Computed values

Crystal & Space group & Method & Hole effective mass (harmonic mean over directions) [m0] \\
\hline
InZnPTe & R3m & r²SCAN & 0.194 \\